1. 4H-silicon carbide, pair made of a substitutional Mg impurity at the Si site and a Si-on-C antisite, hexagonal (h) Si site and quasicubic (k) C site, spin moment 1 μB (q = +1) and 0 μB (q = 0), metastable at q = 0: DD-r²SCAN + one-dimensional multiphonon theory with HSE06 coupling (remark: it has rearranged away from the named sites; one charge is never the lowest (negative U); other routes probably dominate; such values missed their lab check badly, and real capture can be far faster) direct multiphonon capture cross-section at 300 K (electron capture at charge +1) 1.7e-24 cm²
2. ZB gallium(III) arsenide, Ti at an interstitial site, M_tot = 2 μ_B at q = +2, M_tot = 3 μ_B at q = +1: r²SCAN + one-dimensional multiphonon theory with HSE06 coupling (remark: other routes probably dominate; such values missed their lab check badly, and real capture can be far faster) direct multiphonon capture cross-section at 300 K (electron capture at charge +2) 5.8e-24 cm²
3. bixbyite In2O3 (Ia-3), Mg on In's site, on the In site with 6 O neighbours at a mean 2.19 Å, net spin 2 μB at charge +1 and 1 μB at charge 0: DD-r²SCAN + one-dimensional multiphonon theory with HSE06 coupling (remark: the same atoms are lower as another defect; the host also self-traps holes; from an extrapolated curve; near or past the s-wave limit, so it only shows fast capture; such values missed their lab check badly, and real capture can be far faster) direct multiphonon capture cross-section at 300 K (hole capture at charge 0) 3.7e-14 cm²
4. InGaZnO4 (P2/m), Sn on Ga's site next to a vacancy of Zn, with its cations ordered, net spin 1 μB at charge +2 and 0 μB at charge +1: r²SCAN + one-dimensional multiphonon theory with HSE06 coupling (remark: one charge is never the lowest (negative U); from an extrapolated curve; other routes probably dominate; such values missed their lab check badly, and real capture can be far faster) direct multiphonon capture cross-section at 300 K (electron capture at charge +2) 7.8e-15 cm²
5. zinc-blende InP (F-43m), Ru on In's site, net spin 0 μB at charge +1 and 1 μB at charge 0: HISS + one-dimensional multiphonon theory with HSE06 coupling (remark: from an extrapolated curve; other routes probably dominate; such values missed their lab check badly, and real capture can be far faster) direct multiphonon capture cross-section at 300 K (electron capture at charge +1) 1.5e-21 cm²
6. tetragonal SrTiO3 (I4/mcm), Co on Ti's site, net spin 1 μB at charge 0 and 2 μB at charge -1, in a metastable form at charge -1: HISS + one-dimensional multiphonon theory with HSE06 coupling (remark: the spin is unsure; a lower electronic state was found; depends on the cell's size; may include a distortion of the host itself; other routes probably dominate; such values missed their lab check badly, and real capture can be far faster) direct multiphonon capture cross-section at 300 K (hole capture at charge -1) 3e-15 cm²
7. alpha-quartz silicon dioxide (P3_221, no. 154), pair made of a substitutional Zr impurity at the Si site and the O self-interstitial, M_tot = 0 μ_B at q = 0, M_tot = 1 μ_B at q = -1: HISS + one-dimensional multiphonon theory with HSE06 coupling (remark: a lower electronic state was found; the carrier changes its orbital on the way; one vibration describes it poorly; other routes probably dominate; such values missed their lab check badly, and real capture can be far faster) direct multiphonon capture cross-section at 300 K (hole capture at charge -1) 4.3e-16 cm²
8. hexagonal La2O3 (P-3m1), Cu on La's site, net spin 1 μB at charge -1 and 0 μB at charge -2: DD-r²SCAN + one-dimensional multiphonon theory with HSE06 coupling (remark: it has rearranged away from the named sites; one vibration describes it poorly; such values missed their lab check badly, and real capture can be far faster) direct multiphonon capture cross-section at 300 K (electron capture at charge -1) 6.4e-19 cm²
9. m-hafnia, pair made of a substitutional Ca impurity at the Hf site and H at an interstitial site, total magnetic moment 1 μB for q = -2 and 0 μB for q = -3, metastable configuration at q = -2: HSE06 + one-dimensional multiphonon theory (remark: one charge is never the lowest (negative U); the pair isn't bound at some charges; the host also self-traps holes; from an extrapolated curve; other routes probably dominate; depends on where the coupling is taken; such values missed their lab check badly, and real capture can be far faster) direct multiphonon capture cross-section at 300 K (hole capture at charge -3) 9.5e-17 cm², direct multiphonon capture cross-section at 150 K (hole capture at charge -3) 4.3e-17 cm², direct multiphonon capture cross-section at 450 K (hole capture at charge -3) 3.1e-16 cm², direct multiphonon capture coefficient at 300 K (hole capture at charge -3) 6.3e-10 cm³/s, activation energy of the capture cross-section near 300 K (hole capture at charge -3) 0.06 eV
10. sinoite (disilicon dinitride oxide), substitutional Cu impurity at the Si site, M_tot = 4 μ_B at q = +1, M_tot = 3 μ_B at q = 0: DD-r²SCAN + one-dimensional multiphonon theory with HSE06 coupling (remark: from an extrapolated curve; such values missed their lab check badly, and real capture can be far faster) direct multiphonon capture cross-section at 300 K (hole capture at charge 0) 6e-16 cm²
11. HfZrO4 (Pc), W on Hf's site next to interstitial H, net spin 0 μB at charge +3 and 1 μB at charge +2: HSE06 + one-dimensional multiphonon theory (remark: the pair isn't bound at some charges; other routes probably dominate; such values missed their lab check badly, and real capture can be far faster) direct multiphonon capture cross-section at 300 K (electron capture at charge +3) 5.1e-22 cm², direct multiphonon capture cross-section at 150 K (electron capture at charge +3) 1.3e-22 cm², direct multiphonon capture cross-section at 450 K (electron capture at charge +3) 3.5e-21 cm², direct multiphonon capture coefficient at 300 K (electron capture at charge +3) 4.4e-15 cm³/s, activation energy of the capture cross-section near 300 K (electron capture at charge +3) 0.10 eV
12. wurtzite gallium(III) nitride (P6_3mc, no. 186), pair made of a substitutional Ge impurity at the Ga site and a substitutional Li impurity at the Ga site, M_tot = 2 μ_B at q = +1, M_tot = 1 μ_B at q = 0: r²SCAN + one-dimensional multiphonon theory with HSE06 coupling (remark: the carrier changes its orbital on the way; one charge would lose its carrier to a band; from an extrapolated curve; such values missed their lab check badly, and real capture can be far faster) direct multiphonon capture cross-section at 300 K (hole capture at charge 0) 1.7e-17 cm²
13. anatase titania, vacant Ti site, M_tot = 1 μ_B at q = -3, M_tot = 0 μ_B at q = -4: HSE06 + one-dimensional multiphonon theory (remark: one charge is never the lowest (negative U); such values missed their lab check badly, and real capture can be far faster) direct multiphonon capture cross-section at 300 K (electron capture at charge -3) 1.6e-20 cm², direct multiphonon capture cross-section at 150 K (electron capture at charge -3) 2.6e-21 cm², direct multiphonon capture cross-section at 450 K (electron capture at charge -3) 4.6e-20 cm², direct multiphonon capture coefficient at 300 K (electron capture at charge -3) 2e-13 cm³/s, activation energy of the capture cross-section near 300 K (electron capture at charge -3) 0.07 eV
14. wurtzite ZnO (P63mc), Au on Zn's site, net spin 1 μB at charge 0 and 0 μB at charge -1: HISS + one-dimensional multiphonon theory with HSE06 coupling (remark: such values missed their lab check badly, and real capture can be far faster) direct multiphonon capture cross-section at 300 K (electron capture at charge 0) 1.3e-14 cm²
15. α-Al2O3 (R-3c), interstitial N, net spin 0 μB at charge +3 and 1 μB at charge +2: DD-r²SCAN + one-dimensional multiphonon theory with HSE06 coupling (remark: the same atoms are lower as another defect; the carrier changes its orbital on the way; the repulsion is overstated; depends on where the coupling is taken; such values missed their lab check badly, and real capture can be far faster) direct multiphonon capture cross-section at 300 K (hole capture at charge +2) 1.1e-21 cm²
16. rock-salt magnesia, substitutional N impurity at the O site, M_tot = 1 μ_B at q = 0, M_tot = 0 μ_B at q = -1: HISS + one-dimensional multiphonon theory with HSE06 coupling (remark: from an extrapolated curve; other routes probably dominate; such values missed their lab check badly, and real capture can be far faster) direct multiphonon capture cross-section at 300 K (hole capture at charge -1) 2.2e-18 cm²